Simulation summary

a-Ta2O5 with an OH site density of 4.7 sites/nm², reaction AcOH → OAc* + H* (by O-H scission; AcOH = acetic acid), 1.27 nm² supercell by r²SCAN+rVV10 (remark: this method missed its lab check on barriers; one patch of a glass that a learned potential made; the slab has a lower form) → activation barrier (from the adsorbed state) 0.36 eV, transition-state energy (relative to the separated reactants) -1.20 eV
an isolated pair of neutral He and Lu atoms, lowest electronic state found, relative to the separate atoms by scalar-relativistic Hartree-Fock (remark: not checked against measurements) → interaction energy (0.35 Å apart) 647.2 eV, interaction energy (0.4 Å apart) 457.1 eV, interaction energy (0.45 Å apart) 330.2 eV, interaction energy (0.5 Å apart) 242.8 eV, interaction energy (0.6 Å apart) 137.7 eV, interaction energy (0.7 Å apart) 83.47 eV
m-zirconium(IV) oxide, Ti substitutional on Zr, charge +2, spin 1, about C1 symmetry, nucleus: Zr with 7 O at 2.02 to 2.33 Å, 2.33 Å from the atom with the most spin by r²SCAN on HSE06 geometries (remark: hardly checked against measurements for such a metal; a lower, rearranged state exists; the isotropic part lacks core polarization; in a test radical the isotropic part was over 25% off the all-electron value) → axial ⁹¹Zr hyperfine coupling b (A∥ = a + 2b) -0.18 MHz
B–O hydrolysis by H2O(l) in borosilicate glass modeled as the B(OH)2–OSi(OH)3 cluster, associative mechanism, in pure water, 3 extra water molecules treated explicitly by r²SCAN-D4/SMD//B3LYP-D4 (remark: this method missed its lab check; the change with temperature is unreliable) → log10 of the Eyring rate per bond in s⁻¹ (80 °C, in pure water) 5.2, log10 of the Eyring rate per bond in s⁻¹ (160 °C, in pure water) 4.8
bare Rh(111), C atom (bonded to O and S) of intact adsorbed COS, coverage 1.01 per nm² by r²SCAN ΔSCF on r²SCAN+rVV10 geometries (remark: its lab check passed, but had no case like this; at best metastable, as a reacted form is lower) → core-level C 1s binding energy (from the Fermi level, calibrated to one measured line) 286.70 eV
gas-phase reaction Hdmap → CH3NCH2CH(CH3)OH + CH3, Hdmap: 1-dimethylamino-2-propanol by ωB97M-V//PBE0-D3(BJ) (remark: not checked against measurements) → reaction enthalpy at 298 K 324.9 kJ/mol
single Cr atom on freestanding monolayer 1H-MoS2 with an O_S substitutional defect in the upper face, adsorbed from above by r²SCAN+rVV10 (remark: this method missed its lab check) → height above the sheet's mid-plane 2.81 Å
amorphous 4:1:1 indium-gallium-zinc oxide, O atom (bonded to 2 In and 1 Zn; 3.97 Å from the defect) at interstitial H (charge -1; as a hydroxyl; nearest metals In at 2.5 Å, Zn at 2.6 Å, In at 2.7 Å, In at 2.7 Å and In at 3.0 Å) by LAK on r²SCAN geometries (remark: such values missed their lab check; a learned potential made the glass; it may ionize in a larger cell; metals trap two of the electrons, and in HSE06 such forms are almost never as stable as charge +1) → quadrupole coupling C_Q of ¹⁷O 4.62 MHz
N on O's site in amorphous In-Ga-Zn oxide (In:Ga:Zn = 10:1:1), at an O site originally bonded to In at 2.08 Å, Zn at 2.09 Å, In at 2.11 Å, In at 2.52 Å by DFT-HSE06 (remark: a learned potential made the glass; not checked against measurements, and a related check on crystals missed; a single hole may be bound too weakly; one site in one model; may include the glass's own relaxation) → effective correlation energy U -0.55 eV
bare C54 TiSi2(001) surface, HfCl4 adsorbed on a full inhibitor layer of butanethiol (bound by BuSH → C4H9S* + H*; 5.1 per nm²), 10 Pa gas pressure, 1.57 nm² cell by transition-state theory on r²SCAN+rVV10 (remark: not checked against measurements; the slab has a lower form; with estimated vibrations) → log10 of the equilibrium fractional coverage by the intact molecule, ignoring reactions (250 °C) -9.6
amorphous SiO2 with 4.1 OH per nm², tetrakis(dimethylamido)hafnium adsorbed on a full inhibitor layer of benzotriazole (bound by benzotriazole + OH* → C6H4N3* + H2O; 2.1 per nm²), 1.45 nm² cell by transition-state theory on rev-vdW-DF2//r²SCAN+rVV10 (remark: not checked against measurements; one patch of a glass that a learned potential made; the slab has a lower form; with estimated vibrations) → Arrhenius activation energy of molecular desorption (250 °C) 0.67 eV, log10 of the rate constant of molecular desorption in s⁻¹ (150 °C) 11.1, log10 of the rate constant of molecular desorption in s⁻¹ (250 °C) 12.7
hydrogenated amorphous silicon carbon nitride (SiCN:H) with 39 at.% H (model composition Si36N22C28H54), reaction Si-H + CH3OH → Si-OCH3 + H2 of one molecule with one Si-H bond, at one Si–H bond of length 1.49 Å chosen for a low saddle-point energy, with nearest neighbours 1 H, 2 N and 1 C for the attacked atom and 1 Si for the leaving atom by rev-vdW-DF2 on r²SCAN+rVV10 geometries (remark: the same calculation in r2SCAN+rVV10 missed its lab check on reaction energies; the glass is a bond-switching model) → reaction energy (from the free gas and the empty glass, with the by-product removed to the gas, negative if favourable) -1.06 eV
initially adsorbate-free monoclinic HfO2(-111) after uptake of 3.1 HBr per nm², removal of one surface atom as H2O(g), 1.31 nm² surface cell by rev-vdW-DF2//r²SCAN+rVV10 (remark: not checked against measurements; a rebuilt layer, which a real surface needn't reach; an upper bound) → removal energy (at the easiest site found, with any ligands taken from the surface) 1.26 eV
θ-Al2O3 (space group C2/m), Ga on Al's site next to a vacancy of Al, in the lowest form on its migration path by DFT-r2SCAN (remark: a rival form or path lies close; not checked against measurements) → relaxation volume (charge -3, Fermi level at the valence band top) 4.6 Å³, relaxation volume (charge -3, Fermi level at the conduction band bottom) -17.0 Å³
Mg-Hf co-doped wurtzite GaN with 8.33% Mg and 8.33% Hf on the cation sites, unstressed single-domain crystal, disorder represented by a single Ga40Mg4Hf4N48 quasirandom cell by DFT-r2SCAN (remark: not checked against measurements) → elastic constant C11 321 GPa, elastic constant C12 131 GPa, elastic constant C13 103 GPa, elastic constant C33 320 GPa, elastic constant C44 87 GPa
bare TiN(100) slab, reaction Ru(chd)(CO)3 → Ru(chd)(CO)2* + CO* (Ru(chd)(CO)3 = tricarbonyl(1,3-cyclohexadiene)ruthenium) at a full inhibitor layer of butanethiol (bound by BuSH → C4H9S* + ½ H2; 5.6 per nm²), 1.78 nm² supercell by r²SCAN+rVV10 (remark: not checked against measurements; from a constrained structure, not a true saddle; its electronic state is in doubt; the reference layer relaxed to a lower form) → activation barrier (from the adsorbed state) 6.83 eV